rev-vdW-DF2 gives the reaction Ru(acac)3* → Ru(acac)2* + acac* on Ru/Si-terminated CsCl-type RuSi(110) (acac: acetylacetonate) (remark: DFT didn't follow the whole path) a Ru-O distance in the transition state (breaking bond) of 2.06 Å, a magnitude of the transition state's imaginary frequency (rigid slab) of 98 cm-1, a net Bader charge on the adsorbate in the transition state of -0.42 e and a zero-point correction to the forward barrier of -0.02 eV.